{"formula": "clean Al(111)", "case": "gain peak (mostly the antisymmetric deformation of CH3 bonded to N) in the infrared difference spectrum (after less before, reacting groups only, field normal to the surface, 20 cm-1 line width) of the step Hf(NMe2)4 → Hf(NMe2)3* + NMe2*, cell covering 1.1 square nanometres", "xc": "r2SCAN+rVV10", "remark": "such values missed their lab check in r2SCAN+rVV10; the product may have lower forms", "harmonic vibrational wavenumber ν̃ [1/cm]": 1479}
{"formula": "wurtzite GaN", "sg": "P63mc", "case": "Mn on Ga's site next to Si on Ga's site, charge 0, Cs symmetry, local vibrational mode: the 8th highest of 8, in a phonon gap", "xc": "r2SCAN", "remark": "its lab check passed, but had no case like this", "ω_harm [1/cm]": 386, "harmonic frequency with the defect's ²⁸Si replaced by ³⁰Si [1/cm]": 381}
{"formula": "4H-SiC", "case": "Ga–O defect pair (Ga_Si–Oᵢ), 4H polytype, charge 0, Cs symmetry, local vibrational mode: the highest of 2, mainly a stretch of C-O", "xc": "r2SCAN", "ω_harm [1/cm]": 1281, "harmonic vibrational frequency with ¹⁸O substituted for ¹⁶O at the defect O atom [1/cm]": 1250, "harmonic LVM frequency ω with ¹³C instead of ¹²C at one C neighbor 1.36 Å from the defect O atom [1/cm]": 1255}
{"formula": "(101)-oriented alpha-cristobalite SiO₂ with 4.9 Q3 Si-OH surface sites per nm²", "case": "band of the bend of CH bonded to two C and Hf (the 5th highest in wavenumber of 5 such; 3 modes per cell) at the reacting site after the step O-Hf(C5H5)(NMe2)(OH)* + H2O → O-Hf(C5H5)(OH)2* + HNMe2 (earlier: HfCp(NMe2)3 binds at O-H and loses NMe2 as HNMe2, then H2O replaces the grafted group's NMe2 with OH, releasing HNMe2), cell covering 1.6 square nanometres", "xc": "PBEsol", "remark": "such values missed their lab check in r2SCAN+rVV10; the product may have lower forms", "mean harmonic wavenumber weighted by IR intensity [1/cm]": 790}
{"formula": "bare Ta(110)", "case": "band of the symmetric Ta-C stretch of CH bonded to two C and two Ta (mixed with the skeletal bend at CH bonded to two C and two Ta; the higher in wavenumber of 2 such; one mode per cell) at the reacting site after the step RuCp2 → Ru(C5H5)* + C5H5*, 1.2 nm² cell", "xc": "rev-vdW-DF2", "remark": "such values missed their lab check in r2SCAN+rVV10; the product may have lower forms", "harmonic vibrational wavenumber ν̃ [1/cm]": 391}
{"formula": "bare Ag(111)", "case": "band of the rock of CH3 bonded to N (mixed with the antisymmetric N-C stretch of CH3 bonded to N; the 3rd highest in wavenumber of 3 such; one mode per cell) at the reacting site after the step SiMe3(NMe2) → SiMe3* + NMe2*, 1.2 nm² cell", "xc": "r2SCAN+rVV10", "remark": "such values missed their lab check in r2SCAN+rVV10; the product may have lower forms", "harmonic vibrational wavenumber ν̃ [1/cm]": 1041, "harmonic frequency with H replaced by D [1/cm]": 812}
{"formula": "hydroxylated h-La₂O₃(0001) slab carrying 10.0 OH groups per nm²", "case": "band of the bend of OH bonded to three La (the 2nd highest in wavenumber of 3 such; one mode per cell) at the reacting site before the step O-HfCl3* + H2O → O-HfCl2(OH)* + HCl (earlier: HfCl4 binds at O-H and loses Cl as HCl), cell covering 1.2 square nanometres", "xc": "r2SCAN+rVV10", "remark": "such values missed their lab check in r2SCAN+rVV10; one of several forms of this termination; less sure, as it couples to atoms that were held", "harmonic vibrational wavenumber ν̃ [1/cm]": 632}
{"formula": "clean 2×1-reconstructed Si₀.₂₅Ge₀.₇₅(001) surface", "case": "band of the rock of BH2 bonded to Si (one mode per cell) at the reacting site after the step BH3(g) → BH2* + H* (at the two atoms of one dimer (bare Si and bare Si)), cell covering 2.5 square nanometres", "xc": "r2SCAN+rVV10", "remark": "the product may have lower forms", "harmonic vibrational wavenumber ν̃ [1/cm]": 589, "harmonic frequency with H replaced by D [1/cm]": 476}
{"formula": "bare Ru(0001)", "case": "band of the symmetric C-H stretch of CH3 bonded to C (2 modes per cell) at the reacting site after the step ZnEt2 → ZnEt* + Et*, 1.0 nm² cell", "xc": "rev-vdW-DF2", "remark": "such values missed their lab check in r2SCAN+rVV10; the product may have lower forms", "mean harmonic wavenumber weighted by IR intensity [1/cm]": 2905}
{"formula": "cubic Y₂O₃", "sg": "#206", "case": "N–Si defect pair (N_O–Si_Y), charge +1, C1 symmetry, local vibrational mode: the highest of 5, shared by the defect's Si and N", "xc": "PBEsol at r2SCAN's lattice", "remark": "its lab check passed, but had no case like this", "ω_harm [1/cm]": 745}
{"formula": "monoclinic ZrO2", "sg": "P21/c", "case": "Cl on O's site next to Si on Zr's site, charge -1, at a 3-fold site of O, C1 symmetry, local vibrational mode: the only one, mainly a stretch of O-Si", "xc": "HSE06 at r2SCAN's lattice", "remark": "its lab check passed, but had no case like this; may lie within the host's longitudinal optical band", "ω_harm [1/cm]": 827}
{"formula": "O/Ir(111) at θ = 1/4 ML, fcc hollow sites, (2×2)", "case": "band of the scissor of CH2 bonded to C and Ir (mixed with the antisymmetric deformation of CH3 bonded to Pt; one mode per cell) at the reacting site after the step Pt(MeCp)Me3 → C9H15Pt* + H* (Pt(MeCp)Me3 dissociates at a C-H bond of the ring's methyl), cell covering 1.0 square nanometres", "xc": "r2SCAN+rVV10", "remark": "such values missed their lab check in r2SCAN+rVV10; the product may have lower forms", "harmonic vibrational wavenumber ν̃ [1/cm]": 1446, "harmonic frequency with H replaced by D [1/cm]": 1049}
{"formula": "rhombohedral LaAlO3", "sg": "R-3c", "case": "N on O's site next to a vacancy of Al, charge +1, C1 symmetry, local vibrational mode: the highest of 2, mainly a stretch of O-N", "xc": "RPBE at r2SCAN's lattice", "remark": "its lab check passed, but had no case like this", "ω_harm [1/cm]": 1071}
{"formula": "hydroxylated monoclinic HfO2(-111), with 2.3 terminal OH and 2.3 bridging OH per nm²", "case": "band of the bend of OH bonded to Hf (one mode per cell) at the reacting site before the step O-H* + AlEt3 → O-AlEt2* + C2H6, 1.3 nm² cell", "xc": "PBEsol", "remark": "such values missed their lab check in r2SCAN+rVV10", "harmonic vibrational wavenumber ν̃ [1/cm]": 686}
{"formula": "wurtzite BeO", "sg": "#186", "case": "vacancy–H defect pair (V_Be–Hᵢ), charge -1, Cs symmetry, local vibrational mode: the 2nd highest of 3, a bend or wag of H across its bond to O", "xc": "RPBE at r2SCAN's lattice", "remark": "may lie within the host's longitudinal optical band", "ω_harm [1/cm]": 1096}
{"formula": "dimerized 2×1 (100) surface of Si₀.₅Ge₀.₅ with one hydrogen atom chemisorbed on each dimer atom", "case": "band of the rock of CH3 bonded to N (mixed with the rock of CH3 bonded to C; the lower in wavenumber of 2 such; 6 modes per cell) at the reacting site after the step Si-H* + Hf(NEtMe)4 → Si-Hf(NEtMe)3* + HNEtMe, cell covering 1.2 square nanometres", "xc": "r2SCAN+rVV10", "remark": "one random arrangement of the alloy; the product may have lower forms", "mean harmonic wavenumber weighted by IR intensity [1/cm]": 1110, "harmonic frequency with H replaced by D [1/cm]": 886}